Computed values

Compound & Symmetry & Functional & Remark & Alloy formation enthalpy from the Amm2 parent compounds K$_{4}$Sb$_{2}$O$_{5}$ and K$_{4}$Bi$_{2}$O$_{5}$ [meV/atom] \\
\hline
K$_{4}$BiSbO$_{5}$ & Amm2, No. 38 & SCAN & doubtful: it includes the strain energy of another functional's geometry & 25.07 \\